1. an O vacancy in amorphous In-Ga-Zn oxide (In:Ga:Zn = 4:1:1), 174-atom sample no. 5: DD-PBE0 (remark: a learned potential made the glass; not checked against measurements; the highest saddle's energy is only estimated; a lower path may be missing) long-range migration barrier from the deepest site (charge +2) 1.66 eV